formula & symmetry & case & theory & remark & result \\
\hline
tetragonal LaRu$_{2}$Si$_{2}$ & No. 139 & neutral Si-on-Ru antisite, 25-atom cell & DFT (r2SCAN) & - & density of states N(E) averaged over approximately E$_{F}$ ± 0.4 eV 0.512 states/eV per atom \\
cubic zirconium mononitride & - & - & rVV10 & - & density of states N(E) averaged over approximately E$_{F}$ ± 0.4 eV 0.327 states/eV per atom \\
MgMnN2 & I-42d & - & DFT-PBE & doubtful & density of states N(E) averaged over approximately E$_{F}$ ± 0.4 eV 0.612 states/eV per atom \\
hexagonal TaWS$_{4}$ & No. 187 & - & optB86b-vdW & - & density of states N(E) averaged over approximately E$_{F}$ ± 0.4 eV 0.332 states/eV per atom \\
cubic Be$_{2}$MnCo & No. 225 & - & DFT-PBEsol & - & density of states N(E) averaged over approximately E$_{F}$ ± 0.4 eV 0.447 states/eV per atom; spin polarization around the Fermi energy -31.25 %; highest spin magnetic moment among all atomic sites 2.604 μ_B \\
orthorhombic FePtPdNi & No. 47 & Co atom occupying a Pt lattice site, 25% Co & DFT-PBE & - & density of states N(E) averaged over approximately E$_{F}$ ± 0.4 eV 0.823 states/eV per atom; spin polarization around the Fermi energy -50.58 %; cell spin magnetic moment 19.47 μ_B; highest spin magnetic moment among all atomic sites 3.025 μ_B \\
tetragonal AlCu & No. 123 & - & DFT (LDA) & - & density of states N(E) averaged over approximately E$_{F}$ ± 0.4 eV 0.319 states/eV per atom \\
orthorhombic TiW$_{7}$ & No. 65 & Ta atom occupying a W lattice site (site 1 of 4), 3.57% Ta & r2SCAN+D3(BJ)-ATM & - & density of states N(E) averaged over approximately E$_{F}$ ± 0.4 eV 0.548 states/eV per atom \\
trigonal ordered Ge$_{0.5}$Si$_{2}$Sn$_{0.5}$C$_{2}$ & No. 156 & - & GFN1-xTB (tight binding) & - & density of states N(E) averaged over approximately E$_{F}$ ± 0.4 eV 0.093 states/eV per atom \\
InGaTe2 & R-3m & neutral In interstitial, 28-atom cell & MS2 & - & density of states N(E) averaged over approximately E$_{F}$ ± 0.4 eV 0.424 states/eV per atom \\
trigonal CSi$_{3}$ & No. 156 & neutral vacant Si site (next to 1 C), 36-atom cell & AM05 & - & density of states N(E) averaged over approximately E$_{F}$ ± 0.4 eV 0.140 states/eV per atom \\
hexagonal ZrNiAl & No. 189 & - & DFT-PBE & - & density of states N(E) averaged over approximately E$_{F}$ ± 0.4 eV 0.594 states/eV per atom \\
TaMo$_{3}$Se$_{8}$ & - & Bi atom occupying a Mo lattice site (site 2 of 3) in a sheet, 1 in 9 & DFT (r2SCAN) & - & density of states N(E) averaged over approximately E$_{F}$ ± 0.4 eV 0.340 states/eV per atom \\
Si5Ge2C & P-42m & - & DFT (LDA) & - & density of states N(E) averaged over approximately E$_{F}$ ± 0.4 eV 0.102 states/eV per atom; Hill shear modulus 72.91 GPa; Young's modulus (Voigt–Reuss–Hill average) 178.7 GPa; Poisson's ratio ν$_{H}$ in the Hill approximation 0.225; H$_{V}$ (empirical estimate) 11.01 GPa; v$_{L}$ (polycrystal) 7.560 km/s \\
orthorhombic Nb$_{3}$AsP$_{2}$ & No. 44 & Pb atom occupying an As lattice site (site 2 of 2), 16.7% Pb & LAK & - & density of states N(E) averaged over approximately E$_{F}$ ± 0.4 eV 0.266 states/eV per atom \\
Pd2SiGe & Pmc21 & - & DFT (LDA) & - & density of states N(E) averaged over approximately E$_{F}$ ± 0.4 eV 0.269 states/eV per atom \\